First-principles data

InGaZnO<sub>4</sub> in the amorphous state, O atom (neighbours Ga at 1.85 Å (which has 4 O), Zn at 2.05 Å (4 O), Zn at 2.13 Å (5 O), In at 2.15 Å (5 O); 3.01 Å from the defect) at an O vacancy (charge 0; the missing O was bonded to 1 In, 1 Ga and 1 Zn; nearest metals Ga at 1.8 Å, In at 2.1 Å, Zn at 2.4 Å, Ga at 2.8 Å and Ga at 3.2 Å), broadened by 1 eV, energy scale aligned to the experimental peak of ZnO by r2SCAN with half a core hole (remark: not checked against measurements; a learned potential made the glass; it may ionize in a larger cell) => O K-edge absorption cross section at the 1st of 4 peaks 1.23 Mb, absolute height of the 2nd of 4 peaks in the oxygen K-edge absorption spectrum 0.95 Mb, oxygen K-edge X-ray absorption cross section at peak 3 of 4 0.74 Mb, cross section at the 4th of 4 maxima in the O K-edge XANES 0.60 Mb